Calculations on CoMnN2 (I-42d, No. 122) with r2SCAN meta-GGA yield a largest atom-resolved magnetic moment of 2.24 Bohr magnetons, a μ_0M of 0.00 T and an abs((N_↑ − N_↓)/(N_↑ + N_↓)) at E_F of 97 %.
Calculations on cubic perovskite strontium chromite (Pm-3m, No. 221) with r2SCAN+U yield a largest atom-resolved magnetic moment of 1.72 Bohr magnetons, a μ_0M of 0.00 T, an abs((N_↑ − N_↓)/(N_↑ + N_↓)) at E_F of 0.00 % and a lowest energy among non-FM spin configurations, referenced to FM of -44 meV per magnetic atom. Experiment gives SrCrO3 (tetragonal perovskite, P4/mmm) an ordered moment of 0.8 μB (for Cr, minority tetragonal phase).
With r2SCAN meta-GGA, we obtain for La25Ti (P63/m, No. 176) a largest atom-resolved magnetic moment of 2.15 Bohr magnetons, a μ_0M of 0.00 T, an abs((N_↑ − N_↓)/(N_↑ + N_↓)) at E_F of 0.00 % and a lowest energy among non-FM spin configurations, referenced to FM of -265 meV per magnetic atom.
Calculations on Cs16Li16Co7O27(BO3)(O2) (P1, No. 1) with r2SCAN+U (remark: the magnetic order is undecided) yield a largest atom-resolved magnetic moment of 2.95 Bohr magnetons, a μ_0M of 0.06 T and a lowest energy among non-FM spin configurations, referenced to FM of -5 meV per magnetic atom.
Calculations on Cu2ReCl6 (P-1, No. 2) with r2SCAN+rVV10 yield a largest atom-resolved magnetic moment of 1.66 Bohr magnetons, a μ_0M of 0.00 T and a lowest energy among non-FM spin configurations, referenced to FM of -33.2 meV per magnetic atom.
Calculations on La3O3(O2)2 (P21/m, No. 11) with r2SCAN meta-GGA (remark: the magnetic order is undecided) yield a largest atom-resolved magnetic moment of 0.42 Bohr magnetons, a μ_0M of 0.08 T and a lowest energy among non-FM spin configurations, referenced to FM of 0.0 meV per magnetic atom.
Calculations on Cs2NiAlMo4O16 (P-1, No. 2) with r2SCAN+U yield a largest atom-resolved magnetic moment of 1.00 Bohr magnetons, a μ_0M of 0.00 T and a lowest energy among non-FM spin configurations, referenced to FM of -2 meV per magnetic atom.
Calculations on Sc7Co8Sn7 (R3) with r2SCAN meta-GGA yield a largest atom-resolved magnetic moment of 1.55 Bohr magnetons, a μ_0M of 0.00 T, an abs((N_↑ − N_↓)/(N_↑ + N_↓)) at E_F of 0.00 % and a lowest energy among non-FM spin configurations, referenced to FM of -37 meV per magnetic atom.